DFT results

Ca$_2$Rh$_2$Ga$_3$ [C2/m, No. 12] was studied in r²SCAN, where its width of hyperbolic range equals 0.00 eV and its mean interband ε2 from 800 to 2500 nm equals 35.

193Ir Mössbauer spectroscopy of Y$_5$Ir$_2$In$_4$ [Pbam, No. 55] was studied in r²SCAN, where its isomer shift against Ir metal (Ir) equals 1.63 mm/s.